Simulation summary

[r²SCAN+rVV10] ordered Cd0.5Zn0.5Se in Pmn21: vib. free energy (50 K) = 24 meV atom⁻¹, vib. free energy (100 K) = 18 meV atom⁻¹, vib. free energy (200 K) = -6 meV atom⁻¹, vib. free energy (298 K) = -42 meV atom⁻¹, vib. free energy (600 K) = -196 meV atom⁻¹, vib. free energy (1000 K) = -459 meV atom⁻¹